DFT results

We ran mBEEF on Pb substituting for P (4-fold site) in Sr2Zn2P3 (P-1) (1 in 12) (remark: doubtful: it includes the strain energy of another functional's geometry) and found that its substitution energy is 2.35 eV.
We ran r²SCAN+D3(BJ)-ATM+SOC on Cd incorporated on the Pd sublattice (site 4 of 4) in Pt₂Pd₉Cu (P4/mmm) (doped with 11.1% cadmium) and found that its density of states within about 0.4 eV of the Fermi level is 1.117 states/eV per atom.